DD-PBE0 on HSE06 geometries run on β-Ga2O3, bismuth on the gallium site (Bi_Ga), charge +1, spin 1/2, on the Ga site with 6 O at a mean 2.00 Å, about Cs symmetry, nucleus: O with 2 Ga at 1.84 Å and 1 Bi at 2.14 Å, 2.14 Å from the atom with the most spin finished: ¹⁷O isotropic hyperfine coupling constant = -97.2 MHz, anisotropic part b of the ¹⁷O hyperfine interaction (A∥ = a_iso + 2b) = -19.5 MHz, e²qQ/h for ¹⁷O = 6.84 MHz, local spin population from Voronoi analysis = 0.116 electrons